Cl-terminated Si(100)-(2×1) (one Cl per dimer atom), O atom (in C7H6O; bonded to C, and to Si of the surface) of reacted benzaldehyde (inserted into a surface Si-Si bond), adsorbed at an areal density of 0.85/nm² | PBEsol ΔSCF on r²SCAN+rVV10 geometries (remark: its lab check passed, but had no case like this; other products may be lower) | EB(O 1s) (adsorbate-free surface E_vac = 0, calibrated to one experimental line) 537.33 eV
reaction O2* → 2 O* on Ru/Si-terminated CsCl-type RuSi(110) | harmonic transition-state theory on RPBE//rev-vdW-DF2 (remark: it probably has a faster way to split; no saddle was found on the path) | decadic logarithm of the forward rate coefficient in s⁻¹ at 200 °C 12.9 | decadic logarithm of the forward rate coefficient in s⁻¹ at 300 °C 13.0 | decadic logarithm of the forward rate coefficient in s⁻¹ at 400 °C 13.1 | log10 of the reverse rate coefficient in s⁻¹ per surface site at 300 °C, for unit coverages of the reacting species -16.3 | reactive sticking coefficient at 300 °C (log10) 0.0
Al_Cu substitutional defect in amorphous Cu50Ta50, mean value over the sites sampled | RPBE on r²SCAN geometries (remark: not checked against measurements; a learned potential made the glass; only 2 sites gave a value; sites were chosen for an easy hop of the host's atom) | binding energy to a neighboring Cu vacancy (positive = attractive) 0.11 eV | vacancy-mediated migration barrier into an adjacent Cu vacancy 0.53 eV
amorphous SiO_x (x = 1.5) in a supercell of composition Si44O66, reaction Si-Si + NH3 → Si-NH2 + H-Si of one molecule with one Si-Si bond, for cleavage of one 2.42 Å bond chosen for its low TS energy, with attack on Si bound to 2 O and 2 Si, the leaving-group Si joined to 2 O and 2 Si at 101°, 105° and 125° to the cleaved bond | PBE0-D3(BJ) on r²SCAN+rVV10 geometries (remark: the same calculation in r2SCAN+rVV10 missed its lab check on reaction energies; the glass is a bond-switching model) | energy of the product minus that of the free molecule plus the empty glass -0.24 eV
the reaction SiBr3I* → SiBr2I* + Br* on Si-terminated TiSi(210) (axes b < c < a) | harmonic transition-state theory on RPBE//rev-vdW-DF2 (remark: it probably has a faster way to split; no saddle, as the path falls straight to the products) | decadic logarithm of the forward rate coefficient in s⁻¹ at 200 °C 11.2 | decadic logarithm of the forward rate coefficient in s⁻¹ at 300 °C 11.5 | decadic logarithm of the forward rate coefficient in s⁻¹ at 400 °C 11.7 | log10 of the reverse rate coefficient in s⁻¹ per surface site at 300 °C, for unit coverages of the reacting species -2.2 | reactive sticking coefficient at 300 °C (log10) -6.5
low-density amorphous structure of InGaZnO4 at 4.75 grams per cubic centimetre, Zn atom (neighbours O at 1.86, 1.88 and 2.02 Å; H at 1.65 Å; nearest metal Ga at 3.06 Å; 1.65 Å from the defect) at interstitial H (charge 0; as H on metal; nearest metals Zn at 1.6 Å, In at 2.1 Å, Zn at 3.2 Å, In at 3.5 Å and Ga at 3.6 Å) | LAK on r²SCAN geometries (remark: a learned potential made the glass; the structure isn't a minimum in HSE06; the isotropic part lacks core polarization; this form is never the stable one in HSE06) | isotropic ⁶⁷Zn hyperfine coupling constant -78.0 MHz | ⁶⁷Zn hyperfine principal value (smallest in magnitude) -63.0 MHz | ⁶⁷Zn HFC tensor principal value of intermediate magnitude -68.0 MHz | largest-magnitude ⁶⁷Zn A-tensor principal component -103 MHz
aqueous Ge-O scission with HF2⁻ as the etching species (Ge(OH)2F-OGe(OH)3 cluster for GeO2), 3 additional explicit water molecules, 1 M etchant, associative mechanism | ωB97M-V/SMD//B3LYP-D4 (remark: this method missed its lab check; the change with temperature is unreliable) | largest free energy barrier at 80 °C measured from the reactants or any preceding minimum 33.5 kJ mol⁻¹ | log10 of the per-bond transition state theory rate in s⁻¹ at 80 °C in 1 M etchant 7.9
gas-phase reaction AuMe(py) → AuMe + pyridine, py: pyridine | r²SCAN-D4//PBE0-D3(BJ) (remark: this method missed its lab check) | bond strength as the dissociation enthalpy at T = 298 K 136.4 kJ mol⁻¹
TiSi2 growth on the Si-terminated (111) surface of C54-phase TiSi2 by thermal ALD (TiF4 first, SiH2I2 second), doses: 10 Pa for 2 s then 100 Pa for 10 s, with 5 s purges | a mean-field microkinetic model on r²SCAN+rVV10//rev-vdW-DF2 (worse than guessing on published processes) (remark: this model missed its lab check; some by-products' volatility is assumed; saturation is unsure, as dense layers rebuild the surface; a dose's limit may be the assumed depth at some temperatures; near this end, the outcome rests on a by-product's vapour pressure, which is very unsure) | upper temperature limit of the ALD window (scanned from 50 to 400 °C) 400 °C
short-circuited Mo(001)/Hf0.5Zr0.5O2(001)/Mo(001) capacitor with the film in the ferroelectric Pca2_1 phase, single-domain cation-ordered film of 8 cation layers, sharp interfaces, bcc Mo electrodes strained to the film lattice, P relative to cubic fluorite | PBEsol on r²SCAN+rVV10 geometries (remark: the same calculation in r2SCAN+rVV10 missed its lab check; the electrode is strained by up to 5.6%; includes any change in the interface's bonding) | ΔΦB for electrons (P away from electrode − P toward electrode) -0.25 eV
gas-phase reaction Ta(NEtMe)5 → Ta(NHMe)(NEtMe)4 + C2H4 | r²SCAN-D4//PBE0-D3(BJ) (remark: not checked against measurements) | one-step activation enthalpy at 298 K 254.3 kJ mol⁻¹
As substituting for Si at the coincidence interface of tetragonal MoSi2(110) with Ta-terminated WC-type TaN(0001), areal solute density 1/0.71 nm⁻², commensurate 4:9 surface cells, θ = 0.1°, ε(TaN) = 2.8%, 2.5% | r²SCAN (remark: not checked against measurements; an idealized interface, with no sites tried inside the TaN; the host has moments that may be an artifact; the conductor would break within itself first) | energy of segregation to the TaN free surface created by fracture, from a substitutional site in bulk MoSi2 (negative if exothermic) -2.68 eV
H-passivated Si0.75Ge0.25(001)-2×1, except at the reaction site, reaction SiHCl3(g) → SiHCl2* + Cl* (dissociative adsorption) at the two atoms of one dimer (bare Si and bare Si), 2.41 nm² slab cell | RPBE//r²SCAN+rVV10 (remark: not checked against measurements; one random arrangement of the alloy) | E_ads before reaction (negative = bound) 0.14 eV | reaction energy relative to the separated reactants -1.51 eV
Si-terminated (0001) surface of 4H-SiC with one hydrogen atom adsorbed on each terminal Si, O atom (in OH; bonded to H, and to Si of the surface; donating an H bond to O) of reacted O3 (split into OH (with H from the slab, on Si) and HO2 (with H from the slab, on Si)), adsorbed at an areal density of 1.02/nm² | PBEsol ΔSCF on r²SCAN+rVV10 geometries (remark: other products may be lower) | EB(O 1s) (adsorbate-free surface E_vac = 0, calibrated to one experimental line) 536.90 eV
neutral Tl atom interacting with a second neutral Tl atom in vacuum, lowest electronic state found, relative to the separated-atom limit | scalar-relativistic ωB97M-V (remark: not checked against measurements) | V(r = 1 Å) 416.7 eV | V(r = 1.1 Å) 269.5 eV
Cu(110) slab, initially bare, with O surface coverage of 11.2 atoms per square nanometre, lateral cell area of 0.72 nm² | r²SCAN+rVV10 (remark: a rebuilt layer, which a real surface needn't reach; from a provisional projection; r2SCAN+rVV10's magnetism here may be an artefact) | average ICOHP of the O-Cu bonds for added O coordinated to 4 Cu -2.07 eV | ⟨ICOBI⟩(O–Cu), added O, CN_Cu = 4 0.26
IrSi growth on Si-terminated IrSi(011) (unit cell with b < a < c) by thermal ALD with IrCl3 dosed first and SiH3Cl second, doses: 10 Pa for 2 s then 100 Pa for 10 s, with 5 s purges | a mean-field microkinetic model on rev-vdW-DF2 (worse than guessing on published processes) (remark: this model missed its lab check; growth from the precursor alone may be false; some by-products' volatility is assumed; saturation is unsure, as dense layers rebuild the surface; unlimited, CVD-like growth from an endless supply of gas; the amount may depend on the film's assumed reach; growth may be false, as a reactant would probably just condense) | net Ir atom uptake per ALD cycle at 200 °C 5.3 atoms/nm² | net Si atom uptake per ALD cycle at 200 °C 6.4 atoms/nm²
dissociative ionization of gas-phase HCOOH by electron impact to give HOCH⁺ + O + 2e⁻, parent molecule: formic acid | ωB97M-V//ωB97X-D3(BJ) | thermochemical threshold at 0 K 16.37 eV
polar orthorhombic (Pca21) Hf0.5Zr0.5O2 with Y on 6.25% of the cation sites and compensating vacancies on 1.56% of the O sites, (111) film at +2% biaxial strain, one quasi-random Hf15Zr15Y2O63 cell, uniform polarization reversal through the tetragonal structure | LDA (remark: not checked against measurements) | ferroelectric switching barrier 28.9 meV per formula unit | energy difference between the reversed and initial states at fixed dopant positions 9.7 meV per formula unit | Ps = ΔP/2 along the c axis 46.3 μC cm⁻²
amorphous Ga-Zn oxide (Ga:Zn = 1:1), H atom (neighbours Zn at 1.68 Å (which has 3 O), Ga at 2.08 Å (4 O); nearest O at 2.41 and 2.53 Å; H at 1.52 Å) with the most spin in its sphere at an O vacancy holding two H (charge +1; as two H on metals; the missing O was bonded to 2 Ga and 1 Zn; nearest metals Ga at 2.0 Å, Zn at 2.0 Å, Ga at 2.4 Å, Zn at 3.1 Å and Ga at 3.2 Å) | HSE06 on r²SCAN geometries (remark: a learned potential made the glass; the structure isn't a minimum in HSE06; this form is never the stable one in HSE06) | atomic s spin population ρs in the PAW sphere 0.161 electrons
Mo_6 cluster on the clean Ta-terminated θ-TaN(0001) surface, lowest-energy structure found, unreacted with the surface | PBEsol (remark: the same calculation in r2SCAN+rVV10 missed its lab check; a larger cell may hold a lower, longer shape) | average adatom–adatom binding energy per atom of the cluster, isolated-adatom reference (positive = attractive) 0.56 eV | reaction energy for cluster(N) → cluster(N−1) + isolated adatom, all adsorbed 0.67 eV | excess energy per atom relative to the bulk metal 0.66 eV | binding energy per atom relative to free atoms (positive = bound) 6.46 eV | binding energy relative to separate adsorbed clusters of 4 and 2 atoms (positive if bound) 0.21 eV | binding energy relative to separate adsorbed clusters of 3 and 3 atoms (positive if bound) 0.78 eV
gaseous ZrCl4, name: zirconium tetrachloride | ωB97X-D3(BJ) | Hirshfeld charge on Zr 0.63 e | Hirshfeld charge q(Cl) per atom -0.16 e
monocation [AlCl(OH)(H2O)4]⁺ in water solution, singlet state, octahedral geometry | B3LYP-D4/C-PCM with no outer waters | length of the O–H bond to the most positive H atom 0.973 angstrom | ZPVE 305.0 kJ mol⁻¹ | coordination number of Al 6
Mo (space group Im-3m), Rh migration by the vacancy mechanism, on Mo's site, paired with a vacancy of Mo | optB86b-vdW on r²SCAN geometries (remark: the same calculation in r2SCAN missed its lab check on differences between solutes) | activation energy of diffusion with equilibrium vacancies 3.56 eV | diffusion activation energy at constant vacancy concentration 0.66 eV